[MACE-MPA-0+D3(BJ) (machine-learned potential)] Ba2LaSbO6 (C2/m): E − E(R-3) = 0.05 meV per atom
[SevenNet-l3i5 (machine-learned potential)] cubic Ba2BiTaO6: E − E(R-3) = 15.52 meV per atom
[MACE-MPA-0 (machine-learned potential)] ferroelectric LiNbO3 (R3c), input structure in space group R3c: E − E(R-3) = -14.57 meV per atom
[LDA] cyclododecasulfur (S): E − E(R-3) = -4.55 meV per atom